Compound & Case & Functional & Remark & Initial-state part of BE(Cl 2p3/2) − BE(2p3/2 of Cl bonded to 3 F in ClF$_{3}$ gas) [eV] \\
\hline
Ge(100)-(2×1):H with H–Ge–Ge–H dimers & Cl atom (in ClFH; bonded to H and F) of reacted ClF3 (split into ClF (on H) and 2 × F (on Ge)), adsorbate coverage of 0.78 per nm² & r²SCAN ΔSCF on r²SCAN+rVV10 geometries & not checked against measurements; other products may be lower & -5.52 \\